Computed values

[r2SCAN+D3(BJ)] beta-KrF2 (No. 136), external pressure of 4 GPa: orientationally averaged effective hole mass (harmonic average) = 1.661 m₀
[rev-vdW-DF2] Sn3Cl2Br4 (No. 164): me* = 0.53 m₀
[r2SCANh] CaGaF5 (Immm): calculated direct gap Eg,dir = 8.025 eV
[PET-OMat-S+D3(BJ) (machine-learned potential)] C10H4F3NO2S (No. 14), external pressure of 8 GPa: frequency of the lowest Γ-point optical mode (negative values denote imaginary frequencies) = 15.34 cm⁻¹
[PBEsol] VWO5 (No. 8): magnetization M = 0.12 μB per atom
[HSE06] Mg3Hg2S5 (No. 119): calculated energy band gap = 1.97 eV
[RPA@r2SCAN] CaGeTe2 (No. 123): relative energy vs. R-3m ordering = -28.20 meV/atom
[r²SCAN] TiIr2Ga (No. 139), -1% [001] uniaxial strain: lattice parameter along the a axis = 4.092 angstrom, lattice constant c = 6.814 angstrom, density = 14.62 g/cc, average nearest-neighbour interatomic distance = 2.662 angstrom, minimum first-shell distance around Ti = 2.662 angstrom, longest Ti bond length in the first coordination shell = 2.893 angstrom